When niobium pentoxide (Nb2O5) (Pmmn) ((001) biaxial strain, ε = -1.2%) is calculated with PBE (remark: doubtful), the strain energy is 5.345 meV per atom.
We ran PBE on S1 Se1 Sn2 (P4/mmm) (+1.6% axial strain in the [100] direction) and found that its strain energy is 1.219 meV per atom and its applied uniaxial stress (σ > 0 for tension) is 0.777 GPa.
When TiPtSi (F-43m) (+1% uniaxial strain along [001], other dimensions held) is calculated with B3LYP, the calculated VBM–CBM gap is 2.0 eV.
When Re3B (Cmcm) is calculated with SevenNet-l3i5 (machine-learned potential), the E_f is -0.2 eV/atom.
When Zn2STe (P-4m2) (-2.25% biaxial strain in the (110) plane) is calculated with PET-OMAD-S (machine-learned potential), the average volume per atom is 23 Å3/atom.
When Hg1 N2 Ti2 (P4mm) (under an applied pressure of 5 GPa) is calculated with AM05, the average volume per atom is 15 Å3/atom.
We ran r²SCAN+rVV10 on h-boron nitride (P63/mmc) ((0001) biaxial strain, ε = -1.5%) (remark: doubtful) and found that its harmonic mean of the directional hole effective masses is 0.982 m_e.
We ran PBE+U on Mn6 Nb1 O12 (R-3) and found that its cell length a is 9.203 Å and its cell parameter along the c axis is 8.404 Å.
We ran GW (G₀W₀@PBE) on Al2 P1 Sb1 (R3m) (under an applied pressure of 8 GPa) and found that its calculated smallest direct gap is 1.502 eV.
Experiment gives Si3N4 (amorphous) an electron mass of 0.5 m_e (film, approximate value). We ran GFN1-xTB (tight binding) on α-Si3N4 (P31c) and found that its electron band mass is 0.88 m_e.
When Mo2 Nb1 Se8 W1 (Pmm2) (biaxially strained by +3% in the (010) plane, cell otherwise fixed) is calculated with GFN1-xTB (tight binding), the DOS near EF (about ±0.4 eV) is 0.333 states/eV per atom, the strain energy is 16.52 meV per atom and the mean in-plane normal stress in the tension-positive convention is 4.232 GPa.
When K2 Nb1 O6 Sb1 (Fm-3m) is calculated with SevenNet-l3i5 (machine-learned potential), the polycrystalline longitudinal sound velocity is 7.943 km s⁻¹, the speed of sound (shear waves, polycrystal) is 4.667 km s⁻¹ and the elastic Debye temperature θD is 653.1 K.